DFT results

When an In atom (bonded to 4 O; to 5 O without the defect; 3.42 Å from the defect) at an O vacancy holding one H (charge +1; as H on metal; the missing O was bonded to 2 In and 1 Ga; nearest metals Ga at 1.7 Å, In at 2.1 Å, Zn at 3.3 Å, In at 3.4 Å and In at 3.6 Å) in amorphous InGaZnO4 with a low mass density of 4.75 g cm⁻³ is calculated with HSE06 on r2SCAN geometries (remark: such values missed their lab check, which had only other elements; a learned potential made the glass; includes a lasting rearrangement of the glass), the ¹¹⁵In C_Q is 246 MHz.